Q: What does r2SCAN, for the best-conducting or the mean polarisation give for LiHf3N4 (space group I4/mmm)?
A: The lowest plasmon energy (best-conducting or mean polarization) is 1.98 eV.

Q: What does r2SCAN+rVV10 give for the (112) surface plane of K2NaGaH2F4 (space group I4/mmm)?
A: The specific surface energy is 0.5 J m⁻².

Q: What does r2SCAN+rVV10 give for Ca5Al6 (space group Cmmm)?
A: The computed bandgap is 0.0 eV.

Task: estimate the r²SCAN result for TaNb4C4N (space group C2/m).
Answer: crystal density 9.16 g/cm^3, cohesive energy (E_coh) 7.65 eV atom⁻¹ and DOS at the Fermi level 0.36 per eV per atom